First-principles data

According to r2SCAN, CdTe (F-43m) with N on 1.56% of the Te sites (2.3×10²⁰ cm⁻³) (periodic array of neutral dopants, at the undoped r2SCAN+rVV10 lattice, site symmetry -43m) (remark: not checked against measurements) has a mean bond distance between the nitrogen atom and its first neighbours of 2.184 angstrom, a N displacement from the substitutional site of 0.00 angstrom and an average bond length of the replaced host atom before doping of 2.822 angstrom.